Simulation summary

non-crystalline In-Ga oxide of metal composition In:Ga = 2:1 (non-defective) was studied in r2SCAN ΔSCF (remark: such values missed their lab check; a learned potential made the glass), where its change in the mean binding-energy difference O 1s less Ga 2p (relative to crystalline β-Ga2O3, mean over 8 quenched samples) equals -0.43 eV, its change in the mean binding-energy difference O 1s less Ga 2p (relative to crystalline β-Ga2O3, lowest of 8 quenched samples) equals -0.51 eV, its change in the mean binding-energy difference O 1s less Ga 2p (relative to crystalline β-Ga2O3, highest of 8 quenched samples) equals -0.36 eV, its scatter (1σ) of the change in the mean binding-energy difference O 1s less Ga 2p (over 8 quenched samples) equals 0.05 eV, its change in the mean binding-energy difference O 1s less In 3d (relative to crystalline In2O3, mean over 8 quenched samples) equals -0.02 eV and its change in the mean binding-energy difference O 1s less In 3d (relative to crystalline In2O3, lowest of 8 quenched samples) equals -0.13 eV.